Simulation summary

Q: What does hybrid DFT (HSE06) give for magnesium orthogermanate (space group Fd$\bar{3}$m)?
A: The computed smallest direct gap is 5.22 eV and the computed E$_g$^SOC is 5.21 eV.
When Mg2GeO4 (spinel, Fd-3m) is measured, the optical gap is 5.1 eV (film, spectroscopic ellipsometry).

Q: What does DFT (r2SCAN) give for alpha-BaZr(PO4)2 (space group C2/m)?
A: The bulk modulus B is 61 GPa.